With r²SCAN, we obtain for BiNa5O5 (space group C2/m, no. 12) a calculated density of 4.44 g/cm^3, an E_compound − E_competing phases of -23 meV atom⁻¹ and a cohesive energy of 3.50 eV per atom.